Calculated properties

According to DFT-r2SCAN, ZrMoO₄ (zirconium molybdenum oxide) (space group P-1) has a density of 6.06 g/cm³ and a cohesive energy of 6.58 eV/atom.
At the DFT-r2SCAN level, tetragonal dimanganese antimonide shows a density of 6.77 g/cm³, an energy above competing phases of -1 meV/atom, a cohesive energy of 3.16 eV/atom and a states at Fermi level of 0.51 per eV per atom. When it is measured, the density is 7 g/cm³.
At the DFT-HSE06 level, La24MgAl7O48 (space group Cm) shows a density of 5.76 g/cm³ and an energy above competing phases of 37 meV/atom.
According to DFT-r2SCAN, CoRh4 (space group R-3m) has a density of 11.76 g/cm³, an energy above competing phases of 42 meV/atom, a cohesive energy of 5.27 eV/atom and a states at Fermi level of 1.20 per eV per atom.
According to DFT-r2SCAN, rock-salt vanadium(II) oxide (spin-unpolarized) has a density of 6.17 g/cm³, a cohesive energy of 5.39 eV/atom and a states at Fermi level of 1.144 per eV per atom. Experimentally, VO (Fm-3m) has a density of 5.758 g/cm³ and a cohesive energy of 6.193 eV per atom (heats of formation).
At the r2SCAN+U level, Y₁₆TiMo₁₅O₄₈ (yttrium titanium molybdenum oxide) (space group P-1) shows a density of 6.19 g/cm³ and an energy above competing phases of 9 meV/atom.
According to r2SCAN+rVV10, CsCl-type BiTh has a density of 12.04 g/cm³, an energy above competing phases of 77 meV/atom, a cohesive energy of 5.13 eV/atom and a states at Fermi level of 0.55 per eV per atom.
According to DFT-r2SCAN, Ga₂Cu₂Te₃S (space group C2) has a density of 5.68 g/cm³, an energy above competing phases of 30 meV/atom and a cohesive energy of 3.31 eV/atom.